DFT results

Task: estimate the binary-encounter-Bethe (BEB) theory on Hartree-Fock orbitals with an ωB97M-V threshold result for gaseous GaH(OMe)2 (name: hydridodimethoxogallium) (remark: not checked against measurements).
Answer: Maxwellian-averaged ionization rate coefficient at an electron temperature of 2 eV 1.7e-16 m³/s, Maxwellian-averaged ionization rate coefficient at an electron temperature of 3 eV 1.6e-15 m³/s, Maxwellian-averaged ionization rate coefficient at an electron temperature of 5 eV 1.2e-14 m³/s and Maxwellian-averaged ionization rate coefficient at an electron temperature of 10 eV 6.9e-14 m³/s

Task: estimate the binary-encounter-Bethe (BEB) theory on Hartree-Fock orbitals with an ωB97M-V threshold result for gaseous Te(iPr)Cl (name: chloro(isopropyl)tellurium) (remark: not checked against measurements).
Answer: Maxwellian-averaged ionization rate coefficient at an electron temperature of 2 eV 7.8e-16 m³/s, Maxwellian-averaged ionization rate coefficient at an electron temperature of 3 eV 4.9e-15 m³/s, Maxwellian-averaged ionization rate coefficient at an electron temperature of 5 eV 2.7e-14 m³/s and Maxwellian-averaged ionization rate coefficient at an electron temperature of 10 eV 1.2e-13 m³/s

Task: estimate the binary-encounter-Bethe (BEB) theory on Hartree-Fock orbitals with an ωB97M-V threshold result for gaseous MgBr2 (name: magnesium dibromide) (remark: not checked against measurements).
Answer: Maxwellian-averaged ionization rate coefficient at an electron temperature of 2 eV 3.7e-16 m³/s, Maxwellian-averaged ionization rate coefficient at an electron temperature of 3 eV 3.2e-15 m³/s, Maxwellian-averaged ionization rate coefficient at an electron temperature of 5 eV 2e-14 m³/s and Maxwellian-averaged ionization rate coefficient at an electron temperature of 10 eV 9.3e-14 m³/s

Task: estimate the binary-encounter-Bethe (BEB) theory on Hartree-Fock orbitals with an ωB97M-V threshold result for gaseous CHFBrI (name: bromofluoroiodomethane) (remark: not checked against measurements).
Answer: Maxwellian-averaged ionization rate coefficient at an electron temperature of 2 eV 3.9e-16 m³/s, Maxwellian-averaged ionization rate coefficient at an electron temperature of 3 eV 3.1e-15 m³/s, Maxwellian-averaged ionization rate coefficient at an electron temperature of 5 eV 1.9e-14 m³/s and Maxwellian-averaged ionization rate coefficient at an electron temperature of 10 eV 8.9e-14 m³/s

Task: estimate the binary-encounter-Bethe (BEB) theory on Hartree-Fock orbitals with an ωB97M-V threshold result for gaseous SnCl3(OCH2CF3) (name: trichloro(2,2,2-trifluoroethoxo)tin) (remark: not checked against measurements).
Answer: Maxwellian-averaged ionization rate coefficient at an electron temperature of 2 eV 1.9e-16 m³/s, Maxwellian-averaged ionization rate coefficient at an electron temperature of 3 eV 2.1e-15 m³/s, Maxwellian-averaged ionization rate coefficient at an electron temperature of 5 eV 1.7e-14 m³/s and Maxwellian-averaged ionization rate coefficient at an electron temperature of 10 eV 1.1e-13 m³/s

Task: estimate the binary-encounter-Bethe (BEB) theory on Hartree-Fock orbitals with an ωB97M-V threshold result for gaseous AlF3(PMe3) (name: trifluoro(trimethylphosphine)aluminium) (remark: not checked against measurements).
Answer: Maxwellian-averaged ionization rate coefficient at an electron temperature of 2 eV 1.2e-16 m³/s, Maxwellian-averaged ionization rate coefficient at an electron temperature of 3 eV 1.3e-15 m³/s, Maxwellian-averaged ionization rate coefficient at an electron temperature of 5 eV 1.2e-14 m³/s and Maxwellian-averaged ionization rate coefficient at an electron temperature of 10 eV 8e-14 m³/s

Q: What does binary-encounter-Bethe (BEB) theory on Hartree-Fock orbitals with an ωB97M-V threshold give for gaseous Ge(OH)(hfac) (name: (hexafluoroacetylacetonato)(hydroxo)germanium) (remark: not checked against measurements)?
A: The Maxwellian-averaged ionization rate coefficient at an electron temperature of 2 eV is 2.1e-16 m³/s, the Maxwellian-averaged ionization rate coefficient at an electron temperature of 3 eV is 1.8e-15 m³/s, the Maxwellian-averaged ionization rate coefficient at an electron temperature of 5 eV is 1.4e-14 m³/s and the Maxwellian-averaged ionization rate coefficient at an electron temperature of 10 eV is 8.9e-14 m³/s.

Task: estimate the binary-encounter-Bethe (BEB) theory on Hartree-Fock orbitals with an ωB97M-V threshold result for gaseous SnMe(OMe)2 (name: dimethoxo(methyl)tin) (remark: not checked against measurements).
Answer: Maxwellian-averaged ionization rate coefficient at an electron temperature of 2 eV 4.1e-16 m³/s, Maxwellian-averaged ionization rate coefficient at an electron temperature of 3 eV 2.9e-15 m³/s, Maxwellian-averaged ionization rate coefficient at an electron temperature of 5 eV 1.9e-14 m³/s and Maxwellian-averaged ionization rate coefficient at an electron temperature of 10 eV 9.9e-14 m³/s

Task: estimate the binary-encounter-Bethe (BEB) theory on Hartree-Fock orbitals with an ωB97M-V threshold result for gaseous Rh(allyl)(CO) (name: (allyl)(carbonyl)rhodium) (remark: not checked against measurements; Hartree-Fock's electronic state may differ from DFT's).
Answer: Maxwellian-averaged ionization rate coefficient at an electron temperature of 2 eV 7.7e-16 m³/s, Maxwellian-averaged ionization rate coefficient at an electron temperature of 3 eV 4.7e-15 m³/s, Maxwellian-averaged ionization rate coefficient at an electron temperature of 5 eV 2.5e-14 m³/s and Maxwellian-averaged ionization rate coefficient at an electron temperature of 10 eV 1.2e-13 m³/s

Task: estimate the binary-encounter-Bethe (BEB) theory on Hartree-Fock orbitals with an ωB97M-V threshold result for gaseous AlCl2(OCH2CF3) (name: dichloro(2,2,2-trifluoroethoxo)aluminium) (remark: not checked against measurements).
Answer: Maxwellian-averaged ionization rate coefficient at an electron temperature of 2 eV 1.5e-16 m³/s, Maxwellian-averaged ionization rate coefficient at an electron temperature of 3 eV 1.7e-15 m³/s, Maxwellian-averaged ionization rate coefficient at an electron temperature of 5 eV 1.4e-14 m³/s and Maxwellian-averaged ionization rate coefficient at an electron temperature of 10 eV 8.5e-14 m³/s

Q: What does binary-encounter-Bethe (BEB) theory on Hartree-Fock orbitals with an ωB97M-V threshold give for gaseous AlMe2(OH2) (name: aquadimethylaluminium) (remark: not checked against measurements)?
A: The Maxwellian-averaged ionization rate coefficient at an electron temperature of 2 eV is 1.8e-15 m³/s, the Maxwellian-averaged ionization rate coefficient at an electron temperature of 3 eV is 7.3e-15 m³/s, the Maxwellian-averaged ionization rate coefficient at an electron temperature of 5 eV is 2.9e-14 m³/s and the Maxwellian-averaged ionization rate coefficient at an electron temperature of 10 eV is 1.1e-13 m³/s.

Q: What does binary-encounter-Bethe (BEB) theory on Hartree-Fock orbitals with an ωB97M-V threshold give for gaseous HfCl4(OMe2) (name: tetrachloro(dimethyl ether)hafnium) (remark: not checked against measurements; Hartree-Fock's electronic state may differ from DFT's)?
A: The Maxwellian-averaged ionization rate coefficient at an electron temperature of 2 eV is 3.1e-16 m³/s, the Maxwellian-averaged ionization rate coefficient at an electron temperature of 3 eV is 3.3e-15 m³/s, the Maxwellian-averaged ionization rate coefficient at an electron temperature of 5 eV is 2.5e-14 m³/s and the Maxwellian-averaged ionization rate coefficient at an electron temperature of 10 eV is 1.4e-13 m³/s.

Task: estimate the binary-encounter-Bethe (BEB) theory on Hartree-Fock orbitals with an ωB97M-V threshold result for gaseous WH4 (name: tungsten tetrahydride) (remark: not checked against measurements; Hartree-Fock's electronic state may differ from DFT's).
Answer: Maxwellian-averaged ionization rate coefficient at an electron temperature of 2 eV 2.8e-16 m³/s, Maxwellian-averaged ionization rate coefficient at an electron temperature of 3 eV 2.1e-15 m³/s, Maxwellian-averaged ionization rate coefficient at an electron temperature of 5 eV 1.3e-14 m³/s and Maxwellian-averaged ionization rate coefficient at an electron temperature of 10 eV 6e-14 m³/s

Q: What does binary-encounter-Bethe (BEB) theory on Hartree-Fock orbitals with an ωB97M-V threshold give for gaseous PS (name: phosphorus monosulfide) (remark: not checked against measurements)?
A: The Maxwellian-averaged ionization rate coefficient at an electron temperature of 2 eV is 4.4e-16 m³/s, the Maxwellian-averaged ionization rate coefficient at an electron temperature of 3 eV is 2.7e-15 m³/s, the Maxwellian-averaged ionization rate coefficient at an electron temperature of 5 eV is 1.5e-14 m³/s and the Maxwellian-averaged ionization rate coefficient at an electron temperature of 10 eV is 6.3e-14 m³/s.

Q: What does binary-encounter-Bethe (BEB) theory on Hartree-Fock orbitals with an ωB97M-V threshold give for gaseous NbCl2 (name: niobium dichloride) (remark: not checked against measurements; Hartree-Fock's electronic state may differ from DFT's)?
A: The Maxwellian-averaged ionization rate coefficient at an electron temperature of 2 eV is 3.8e-16 m³/s, the Maxwellian-averaged ionization rate coefficient at an electron temperature of 3 eV is 2.8e-15 m³/s, the Maxwellian-averaged ionization rate coefficient at an electron temperature of 5 eV is 1.7e-14 m³/s and the Maxwellian-averaged ionization rate coefficient at an electron temperature of 10 eV is 8.4e-14 m³/s.

Task: estimate the binary-encounter-Bethe (BEB) theory on Hartree-Fock orbitals with an ωB97M-V threshold result for gaseous Sc(NH2)3 (name: triamidoscandium) (remark: not checked against measurements; Hartree-Fock's electronic state may differ from DFT's).
Answer: Maxwellian-averaged ionization rate coefficient at an electron temperature of 2 eV 4.3e-16 m³/s, Maxwellian-averaged ionization rate coefficient at an electron temperature of 3 eV 3.1e-15 m³/s, Maxwellian-averaged ionization rate coefficient at an electron temperature of 5 eV 1.8e-14 m³/s and Maxwellian-averaged ionization rate coefficient at an electron temperature of 10 eV 8.5e-14 m³/s

Q: What does binary-encounter-Bethe (BEB) theory on Hartree-Fock orbitals with an ωB97M-V threshold give for gaseous Hdmpd (name: 2,4-dimethyl-1,3-pentadiene) (remark: not checked against measurements)?
A: The Maxwellian-averaged ionization rate coefficient at an electron temperature of 2 eV is 5.4e-16 m³/s, the Maxwellian-averaged ionization rate coefficient at an electron temperature of 3 eV is 3.7e-15 m³/s, the Maxwellian-averaged ionization rate coefficient at an electron temperature of 5 eV is 2.3e-14 m³/s and the Maxwellian-averaged ionization rate coefficient at an electron temperature of 10 eV is 1.2e-13 m³/s.

Task: estimate the binary-encounter-Bethe (BEB) theory on Hartree-Fock orbitals with an ωB97M-V threshold result for gaseous W(PF3)2 (name: bis(trifluorophosphine)tungsten) (remark: not checked against measurements; Hartree-Fock's electronic state may differ from DFT's).
Answer: Maxwellian-averaged ionization rate coefficient at an electron temperature of 2 eV 7.7e-16 m³/s, Maxwellian-averaged ionization rate coefficient at an electron temperature of 3 eV 4.4e-15 m³/s, Maxwellian-averaged ionization rate coefficient at an electron temperature of 5 eV 2.2e-14 m³/s and Maxwellian-averaged ionization rate coefficient at an electron temperature of 10 eV 1e-13 m³/s

Q: What does binary-encounter-Bethe (BEB) theory on Hartree-Fock orbitals with an ωB97M-V threshold give for gaseous C6F6 (name: hexafluorobenzene) (remark: not checked against measurements)?
A: The Maxwellian-averaged ionization rate coefficient at an electron temperature of 2 eV is 1.8e-16 m³/s, the Maxwellian-averaged ionization rate coefficient at an electron temperature of 3 eV is 1.4e-15 m³/s, the Maxwellian-averaged ionization rate coefficient at an electron temperature of 5 eV is 9.9e-15 m³/s and the Maxwellian-averaged ionization rate coefficient at an electron temperature of 10 eV is 6.2e-14 m³/s.

Q: What does binary-encounter-Bethe (BEB) theory on Hartree-Fock orbitals with an ωB97M-V threshold give for gaseous SnH (name: tin monohydride) (remark: not checked against measurements)?
A: The Maxwellian-averaged ionization rate coefficient at an electron temperature of 2 eV is 9.9e-16 m³/s, the Maxwellian-averaged ionization rate coefficient at an electron temperature of 3 eV is 4.8e-15 m³/s, the Maxwellian-averaged ionization rate coefficient at an electron temperature of 5 eV is 2e-14 m³/s and the Maxwellian-averaged ionization rate coefficient at an electron temperature of 10 eV is 6.7e-14 m³/s.

Task: estimate the binary-encounter-Bethe (BEB) theory on Hartree-Fock orbitals with an ωB97M-V threshold result for gaseous CrO(OH) (name: hydroxooxochromium) (remark: not checked against measurements; its ionization threshold is unsure; Hartree-Fock's electronic state may differ from DFT's).
Answer: Maxwellian-averaged ionization rate coefficient at an electron temperature of 2 eV 1e-16 m³/s, Maxwellian-averaged ionization rate coefficient at an electron temperature of 3 eV 8.7e-16 m³/s, Maxwellian-averaged ionization rate coefficient at an electron temperature of 5 eV 6.1e-15 m³/s and Maxwellian-averaged ionization rate coefficient at an electron temperature of 10 eV 3.5e-14 m³/s

Task: estimate the binary-encounter-Bethe (BEB) theory on Hartree-Fock orbitals with an ωB97M-V threshold result for gaseous HfBr(NMe2)3 (name: bromotris(dimethylamido)hafnium) (remark: not checked against measurements; Hartree-Fock's electronic state may differ from DFT's).
Answer: Maxwellian-averaged ionization rate coefficient at an electron temperature of 2 eV 1.4e-15 m³/s, Maxwellian-averaged ionization rate coefficient at an electron temperature of 3 eV 8.7e-15 m³/s, Maxwellian-averaged ionization rate coefficient at an electron temperature of 5 eV 4.8e-14 m³/s and Maxwellian-averaged ionization rate coefficient at an electron temperature of 10 eV 2.3e-13 m³/s

Task: estimate the binary-encounter-Bethe (BEB) theory on Hartree-Fock orbitals with an ωB97M-V threshold result for gaseous MeSH (name: methanethiol) (remark: not checked against measurements).
Answer: Maxwellian-averaged ionization rate coefficient at an electron temperature of 2 eV 2.6e-16 m³/s, Maxwellian-averaged ionization rate coefficient at an electron temperature of 3 eV 1.9e-15 m³/s, Maxwellian-averaged ionization rate coefficient at an electron temperature of 5 eV 1.1e-14 m³/s and Maxwellian-averaged ionization rate coefficient at an electron temperature of 10 eV 5.3e-14 m³/s

Task: estimate the binary-encounter-Bethe (BEB) theory on Hartree-Fock orbitals with an ωB97M-V threshold result for gaseous InMe(NH2) (name: amido(methyl)indium) (remark: not checked against measurements).
Answer: Maxwellian-averaged ionization rate coefficient at an electron temperature of 2 eV 6.4e-16 m³/s, Maxwellian-averaged ionization rate coefficient at an electron temperature of 3 eV 3.6e-15 m³/s, Maxwellian-averaged ionization rate coefficient at an electron temperature of 5 eV 1.8e-14 m³/s and Maxwellian-averaged ionization rate coefficient at an electron temperature of 10 eV 7.7e-14 m³/s

Task: estimate the binary-encounter-Bethe (BEB) theory on Hartree-Fock orbitals with an ωB97M-V threshold result for gaseous NF3 (name: nitrogen trifluoride) (remark: not checked against measurements).
Answer: Maxwellian-averaged ionization rate coefficient at an electron temperature of 2 eV 8e-18 m³/s, Maxwellian-averaged ionization rate coefficient at an electron temperature of 3 eV 1.3e-16 m³/s, Maxwellian-averaged ionization rate coefficient at an electron temperature of 5 eV 1.6e-15 m³/s and Maxwellian-averaged ionization rate coefficient at an electron temperature of 10 eV 1.4e-14 m³/s

Q: What does binary-encounter-Bethe (BEB) theory on Hartree-Fock orbitals with an ωB97M-V threshold give for gaseous NbOBr (name: bromooxoniobium) (remark: not checked against measurements; Hartree-Fock's electronic state may differ from DFT's)?
A: The Maxwellian-averaged ionization rate coefficient at an electron temperature of 2 eV is 4.6e-16 m³/s, the Maxwellian-averaged ionization rate coefficient at an electron temperature of 3 eV is 3.2e-15 m³/s, the Maxwellian-averaged ionization rate coefficient at an electron temperature of 5 eV is 1.8e-14 m³/s and the Maxwellian-averaged ionization rate coefficient at an electron temperature of 10 eV is 8.2e-14 m³/s.

Q: What does binary-encounter-Bethe (BEB) theory on Hartree-Fock orbitals with an ωB97M-V threshold give for gaseous NiOI (name: iodooxonickel) (remark: not checked against measurements; its ionization threshold is unsure; Hartree-Fock's electronic state may differ from DFT's)?
A: The Maxwellian-averaged ionization rate coefficient at an electron temperature of 2 eV is 4.5e-16 m³/s, the Maxwellian-averaged ionization rate coefficient at an electron temperature of 3 eV is 3.2e-15 m³/s, the Maxwellian-averaged ionization rate coefficient at an electron temperature of 5 eV is 1.7e-14 m³/s and the Maxwellian-averaged ionization rate coefficient at an electron temperature of 10 eV is 7.6e-14 m³/s.

Q: What does binary-encounter-Bethe (BEB) theory on Hartree-Fock orbitals with an ωB97M-V threshold give for gaseous Sc(MeCp)3 (name: tris(methylcyclopentadienyl)scandium) (remark: not checked against measurements; Hartree-Fock's electronic state may differ from DFT's)?
A: The Maxwellian-averaged ionization rate coefficient at an electron temperature of 2 eV is 2.6e-15 m³/s, the Maxwellian-averaged ionization rate coefficient at an electron temperature of 3 eV is 1.4e-14 m³/s, the Maxwellian-averaged ionization rate coefficient at an electron temperature of 5 eV is 7.2e-14 m³/s and the Maxwellian-averaged ionization rate coefficient at an electron temperature of 10 eV is 3.2e-13 m³/s.

Q: What does binary-encounter-Bethe (BEB) theory on Hartree-Fock orbitals with an ωB97M-V threshold give for gaseous CoH(CO)3 (name: tricarbonylhydridocobalt) (remark: not checked against measurements; its ionization threshold is unsure; Hartree-Fock's electronic state may differ from DFT's)?
A: The Maxwellian-averaged ionization rate coefficient at an electron temperature of 2 eV is 4.4e-16 m³/s, the Maxwellian-averaged ionization rate coefficient at an electron temperature of 3 eV is 2.4e-15 m³/s, the Maxwellian-averaged ionization rate coefficient at an electron temperature of 5 eV is 1.2e-14 m³/s and the Maxwellian-averaged ionization rate coefficient at an electron temperature of 10 eV is 6.4e-14 m³/s.

Task: estimate the binary-encounter-Bethe (BEB) theory on Hartree-Fock orbitals with an ωB97M-V threshold result for gaseous Ir(Me-amd)(CO) (name: carbonyl(N,N'-dimethylacetamidinato)iridium) (remark: not checked against measurements; Hartree-Fock's electronic state may differ from DFT's).
Answer: Maxwellian-averaged ionization rate coefficient at an electron temperature of 2 eV 1.3e-15 m³/s, Maxwellian-averaged ionization rate coefficient at an electron temperature of 3 eV 7.1e-15 m³/s, Maxwellian-averaged ionization rate coefficient at an electron temperature of 5 eV 3.6e-14 m³/s and Maxwellian-averaged ionization rate coefficient at an electron temperature of 10 eV 1.7e-13 m³/s

Q: What does binary-encounter-Bethe (BEB) theory on Hartree-Fock orbitals with an ωB97M-V threshold give for gaseous GaH2(NH3) (name: amminedihydridogallium) (remark: not checked against measurements)?
A: The Maxwellian-averaged ionization rate coefficient at an electron temperature of 2 eV is 1e-15 m³/s, the Maxwellian-averaged ionization rate coefficient at an electron temperature of 3 eV is 4.5e-15 m³/s, the Maxwellian-averaged ionization rate coefficient at an electron temperature of 5 eV is 1.8e-14 m³/s and the Maxwellian-averaged ionization rate coefficient at an electron temperature of 10 eV is 6.8e-14 m³/s.

Q: What does binary-encounter-Bethe (BEB) theory on Hartree-Fock orbitals with an ωB97M-V threshold give for gaseous SnMe3(OAc) (name: (acetato)trimethyltin) (remark: not checked against measurements)?
A: The Maxwellian-averaged ionization rate coefficient at an electron temperature of 2 eV is 3.2e-16 m³/s, the Maxwellian-averaged ionization rate coefficient at an electron temperature of 3 eV is 2.9e-15 m³/s, the Maxwellian-averaged ionization rate coefficient at an electron temperature of 5 eV is 2.1e-14 m³/s and the Maxwellian-averaged ionization rate coefficient at an electron temperature of 10 eV is 1.2e-13 m³/s.